{"compound": "CH2CH* → C2H2* + H* on the Ni/Si-terminated NiSi(010) surface (lattice parameters b < a < c)", "method": "harmonic transition-state theory on rev-vdW-DF2", "remark": "this method missed its lab check on barriers", "lg(k_fwd/s⁻¹) at 200 °C": 6.1, "lg(k_fwd/s⁻¹) at 300 °C": 7.3, "lg(k_fwd/s⁻¹) at 400 °C": 8.2, "log10 of the reverse rate constant in s⁻¹ at 300 °C, per site at unit coverages": 6.3}
{"compound": "F loss from SiF4* to give SiF3* and F* on the Si-terminated (10-11) facet of hexagonal-phase MoSi2", "method": "harmonic transition-state theory on RPBE//rev-vdW-DF2", "lg(k_fwd/s⁻¹) at 200 °C": -0.3, "lg(k_fwd/s⁻¹) at 300 °C": 1.9, "lg(k_fwd/s⁻¹) at 400 °C": 3.3, "log10 of the reverse rate constant in s⁻¹ at 300 °C, per site at unit coverages": 3.3, "log10 of the probability of reaction per surface impingement from the gas at 300 °C": -14.0}
{"compound": "MoO2F(ads) → MoO2(ads) + F(ads) on Mo(110) at a C precoverage of 7.1 nm⁻²", "system": "surface cell area 1.12 nm²", "method": "harmonic transition-state theory on optB88-vdW//rev-vdW-DF2", "remark": "the same calculation in rev-vdW-DF2 missed its lab check on clean surfaces' barriers; the surface itself rearranges; the layer has a lower arrangement that the search missed; the barrier may be too high, as the path starts above the reactants' lowest state; the search may have missed a lower arrangement of the layer; may include a further rebuilding of the surface; DFT didn't follow the whole path", "lg(k_fwd/s⁻¹) at 200 °C": 5.3, "lg(k_fwd/s⁻¹) at 300 °C": 6.5, "lg(k_fwd/s⁻¹) at 400 °C": 7.3}
{"compound": "*MoO2I2 → *MoO2I + *I on Mo3Si(110) (Si-terminated)", "method": "harmonic transition-state theory on rev-vdW-DF2", "remark": "this method missed its lab check on barriers; it probably has a faster way to split", "lg(k_fwd/s⁻¹) at 200 °C": 7.2, "lg(k_fwd/s⁻¹) at 300 °C": 8.2, "lg(k_fwd/s⁻¹) at 400 °C": 9.0, "log10 of the reverse rate constant in s⁻¹ at 300 °C, per site at unit coverages": 8.5, "log10 of the probability of reaction per surface impingement from the gas at 300 °C": 0.0}
{"compound": "Zn–Cl bond scission of ZnCl* to Zn* + Cl* over Co(0001)", "method": "harmonic transition-state theory on rev-vdW-DF2", "remark": "this method missed its lab check on barriers; no saddle was found on the path", "lg(k_fwd/s⁻¹) at 200 °C": 11.4, "lg(k_fwd/s⁻¹) at 300 °C": 11.7, "lg(k_fwd/s⁻¹) at 400 °C": 11.9, "log10 of the reverse rate constant in s⁻¹ at 300 °C, per site at unit coverages": 9.6}
{"compound": "the reaction CH3C(C)NH* → CH3CNH* + C* on Rh(111)", "method": "harmonic transition-state theory on rev-vdW-DF2", "remark": "this method missed its lab check on barriers", "lg(k_fwd/s⁻¹) at 200 °C": 5.2, "lg(k_fwd/s⁻¹) at 300 °C": 6.5, "lg(k_fwd/s⁻¹) at 400 °C": 7.4, "log10 of the reverse rate constant in s⁻¹ at 300 °C, per site at unit coverages": 5.9}
{"compound": "reaction cyclo[CH2CHCHCHCHCH]* → C6H6* + H* on Al-terminated RuAl(100)", "method": "harmonic transition-state theory on r2SCAN+rVV10//rev-vdW-DF2", "remark": "the same calculation in rev-vdW-DF2 missed its lab check on barriers", "lg(k_fwd/s⁻¹) at 200 °C": 5.7, "lg(k_fwd/s⁻¹) at 300 °C": 7.2, "lg(k_fwd/s⁻¹) at 400 °C": 8.3, "log10 of the reverse rate constant in s⁻¹ at 300 °C, per site at unit coverages": 5.6}
{"compound": "the reaction IrCl3* + Si* → IrCl2* + SiCl* on Si-terminated IrSi(011) (axes b < a < c)", "method": "harmonic transition-state theory on rev-vdW-DF2", "remark": "this method missed its lab check on barriers; a bond is so stretched that an adsorbate may be little more than its pieces; the surface itself rearranges; a lower path, on which other bonds change too, may exist; the path may not begin at the reactant's pose", "log₁₀(k1/s⁻¹), forward step, per site with θ = 1 for each adsorbed reactant, T = 200 °C": 9.3, "log₁₀(k1/s⁻¹), forward step, per site with θ = 1 for each adsorbed reactant, T = 300 °C": 9.9, "log₁₀(k1/s⁻¹), forward step, per site with θ = 1 for each adsorbed reactant, T = 400 °C": 10.4}
{"compound": "the reaction cyclo[CH2CH2CHCHCH]* → CpH* + H* on Ni-terminated δ-Ni2Si(100) (axes b < a < c)", "method": "harmonic transition-state theory on optB88-vdW//rev-vdW-DF2", "remark": "the same calculation in rev-vdW-DF2 missed its lab check on barriers", "lg(k_fwd/s⁻¹) at 200 °C": 10.8, "lg(k_fwd/s⁻¹) at 300 °C": 11.1, "lg(k_fwd/s⁻¹) at 400 °C": 11.3, "log10 of the reverse rate constant in s⁻¹ at 300 °C, per site at unit coverages": 8.3}
{"compound": "SiH(CH3)3(ads) → Si(CH3)3(ads) + H(ads) on Ir(111) at a F precoverage of 11.6 nm⁻²", "system": "surface cell area 1.03 nm²", "method": "harmonic transition-state theory on optB88-vdW//rev-vdW-DF2", "remark": "the same calculation in rev-vdW-DF2 missed its lab check on clean surfaces' barriers; an adsorbed state may be short-lived; may be too fast, as any rise to the separated fragments isn't counted", "lg(k_fwd/s⁻¹) at 200 °C": 7.7, "lg(k_fwd/s⁻¹) at 300 °C": 8.3, "lg(k_fwd/s⁻¹) at 400 °C": 8.7}
{"compound": "dissociation of adsorbed AlClI3 into adsorbed AlClI2 and I on the Al/Co-terminated CoAl(110) surface", "method": "harmonic transition-state theory on rev-vdW-DF2", "remark": "this method missed its lab check on barriers; the saddle is mainly another motion than the bond's breaking", "lg(k_fwd/s⁻¹) at 200 °C": 11.8, "lg(k_fwd/s⁻¹) at 300 °C": 11.9, "lg(k_fwd/s⁻¹) at 400 °C": 12.0}
{"compound": "*CH3CH2CH2 → *CH3CHCH2 + *H over Ru(10-15)", "method": "harmonic transition-state theory on optB88-vdW//rev-vdW-DF2", "remark": "the same calculation in rev-vdW-DF2 missed its lab check on barriers", "lg(k_fwd/s⁻¹) at 200 °C": 12.7, "lg(k_fwd/s⁻¹) at 300 °C": 12.7, "lg(k_fwd/s⁻¹) at 400 °C": 12.8, "log10 of the reverse rate constant in s⁻¹ at 300 °C, per site at unit coverages": 6.7}
{"compound": "*NiHCl → *NiCl + *H over Ni(111)", "method": "harmonic transition-state theory on optB88-vdW//rev-vdW-DF2", "remark": "the same calculation in rev-vdW-DF2 missed its lab check on barriers", "lg(k_fwd/s⁻¹) at 200 °C": 10.8, "lg(k_fwd/s⁻¹) at 300 °C": 11.2, "lg(k_fwd/s⁻¹) at 400 °C": 11.5, "log10 of the reverse rate constant in s⁻¹ at 300 °C, per site at unit coverages": 12.5}
{"compound": "dissociation of adsorbed SiN(CH3)2 into adsorbed N(CH3)2 and an adsorbed Si atom on Si-terminated Mo5Si3(110)", "method": "harmonic transition-state theory on rev-vdW-DF2", "remark": "this method missed its lab check on barriers", "lg(k_fwd/s⁻¹) at 200 °C": 0.4, "lg(k_fwd/s⁻¹) at 300 °C": 2.3, "lg(k_fwd/s⁻¹) at 400 °C": 3.7, "log10 of the reverse rate constant in s⁻¹ at 300 °C, per site at unit coverages": 3.8}
{"compound": "Ir(CH3)(CO)3 + H → Ir(CO)3 + CH4 reaction with all species adsorbed on Al/Ir-terminated IrAl(110)", "method": "harmonic transition-state theory on RPBE//rev-vdW-DF2", "log₁₀(k1/s⁻¹), forward step, per site with θ = 1 for each adsorbed reactant, T = 200 °C": 2.0, "log₁₀(k1/s⁻¹), forward step, per site with θ = 1 for each adsorbed reactant, T = 300 °C": 3.9, "log₁₀(k1/s⁻¹), forward step, per site with θ = 1 for each adsorbed reactant, T = 400 °C": 5.3, "log10 of the reverse rate constant in s⁻¹ at 300 °C, per site at unit coverages": -1.6}
{"compound": "reaction Al(N(CH3)2)2(Me-amd)* → Al(N(CH3)2)(Me-amd)* + N(CH3)2* on Al-terminated θ-CuAl2(001)", "system": "Me-amd: N,N'-dimethylacetamidinate", "method": "harmonic transition-state theory on optB88-vdW//rev-vdW-DF2", "remark": "the same calculation in rev-vdW-DF2 missed its lab check on barriers", "lg(k_fwd/s⁻¹) at 200 °C": 2.0, "lg(k_fwd/s⁻¹) at 300 °C": 4.1, "lg(k_fwd/s⁻¹) at 400 °C": 5.6, "log10 of the reverse rate constant in s⁻¹ at 300 °C, per site at unit coverages": 4.4, "log10 of the probability of reaction per surface impingement from the gas at 300 °C": 0.0}
{"compound": "reaction CH3CH(CH3)NC(CH3)(O)NCH(CH3)CH3* → iPr-amd* + O* on Cu(111)", "system": "iPr-amd: N,N'-diisopropylacetamidinate", "method": "harmonic transition-state theory on optB88-vdW//rev-vdW-DF2", "remark": "the same calculation in rev-vdW-DF2 missed its lab check on barriers", "lg(k_fwd/s⁻¹) at 200 °C": 12.5, "lg(k_fwd/s⁻¹) at 300 °C": 12.6, "lg(k_fwd/s⁻¹) at 400 °C": 12.6, "log10 of the reverse rate constant in s⁻¹ at 300 °C, per site at unit coverages": 0.1}
{"compound": "the reaction CH3Br* → CH3* + Br* on Si-terminated C49-TiSi2(021) (axes a < c < b)", "method": "harmonic transition-state theory on RPBE//rev-vdW-DF2", "remark": "the reactant is unbound in this method, so this means little", "lg(k_fwd/s⁻¹) at 200 °C": 6.9, "lg(k_fwd/s⁻¹) at 300 °C": 8.0, "lg(k_fwd/s⁻¹) at 400 °C": 8.8}
{"compound": "reaction Mo(N(CH3)2)2(NH3)* → Mo(HN(CH3)2)(N(CH3)2)(NH2)* on Mo/N-terminated β-Mo2N(001)", "method": "harmonic transition-state theory on r2SCAN+rVV10//rev-vdW-DF2", "remark": "the same calculation in rev-vdW-DF2 missed its lab check on barriers; close to its periodic image, so may depend on the cell's size; further bonds break past the saddle", "lg(k_fwd/s⁻¹) at 200 °C": 0.6, "lg(k_fwd/s⁻¹) at 300 °C": 2.7, "lg(k_fwd/s⁻¹) at 400 °C": 4.2, "log10 kb(300 °C) in s⁻¹, backward reaction": 3.2}
{"compound": "the reaction WO(OH)Cl2* → WOCl2* + OH* on Si-terminated tetragonal WSi2(112)", "method": "harmonic transition-state theory on r2SCAN+rVV10//rev-vdW-DF2", "remark": "the same calculation in rev-vdW-DF2 missed its lab check on barriers; the surface itself rearranges", "lg(k_fwd/s⁻¹) at 200 °C": 13.0, "lg(k_fwd/s⁻¹) at 300 °C": 13.1, "lg(k_fwd/s⁻¹) at 400 °C": 13.1, "log10 of the reverse rate constant in s⁻¹ at 300 °C, per site at unit coverages": 4.8}
{"compound": "Ti(NH)I4(a) → TiI4(a) + NH(a), TiN(100), N/Ti termination", "method": "harmonic transition-state theory on rev-vdW-DF2", "remark": "this method missed its lab check on barriers; the saddle has no imaginary mode on a rigid slab", "lg(k_fwd/s⁻¹) at 200 °C": -10.1, "lg(k_fwd/s⁻¹) at 300 °C": -6.2, "lg(k_fwd/s⁻¹) at 400 °C": -3.5}
{"compound": "reaction Ru(acac)3* + H* → Ru(acac)2* + Hacac* on Ru/Si-terminated CsCl-type RuSi(110)", "system": "Hacac: acetylacetone (enol), acac: acetylacetonate", "method": "harmonic transition-state theory on optB88-vdW//rev-vdW-DF2", "remark": "the same calculation in rev-vdW-DF2 missed its lab check on barriers; the path may rise further; only an estimate, as no saddle converged", "log₁₀(k1/s⁻¹), forward step, per site with θ = 1 for each adsorbed reactant, T = 200 °C": 0.3, "log₁₀(k1/s⁻¹), forward step, per site with θ = 1 for each adsorbed reactant, T = 300 °C": 2.6, "log₁₀(k1/s⁻¹), forward step, per site with θ = 1 for each adsorbed reactant, T = 400 °C": 4.3, "log10 of the reverse rate constant in s⁻¹ at 300 °C, per site at unit coverages": -7.7}
{"compound": "the reaction SiHF* → SiH* + F* on W(110)", "method": "harmonic transition-state theory on rev-vdW-DF2", "remark": "this method missed its lab check on barriers", "lg(k_fwd/s⁻¹) at 200 °C": 3.7, "lg(k_fwd/s⁻¹) at 300 °C": 5.2, "lg(k_fwd/s⁻¹) at 400 °C": 6.3, "log10 of the reverse rate constant in s⁻¹ at 300 °C, per site at unit coverages": 7.1}
{"compound": "the reaction Al(CH3CH(CH2)CH3)3Cl* + Ti(N(CH3)2)2Cl* → Ti(CH3CH(CH2)CH3)(N(CH3)2)2Cl* + Al(CH3CH(CH2)CH3)2Cl* on Al-terminated γ-TiAl(110)", "method": "harmonic transition-state theory on rev-vdW-DF2", "remark": "this method missed its lab check on barriers; a lower minimum lies just before the saddle", "log₁₀(k1/s⁻¹), forward step, per site with θ = 1 for each adsorbed reactant, T = 200 °C": -5.6, "log₁₀(k1/s⁻¹), forward step, per site with θ = 1 for each adsorbed reactant, T = 300 °C": -2.5, "log₁₀(k1/s⁻¹), forward step, per site with θ = 1 for each adsorbed reactant, T = 400 °C": -0.4}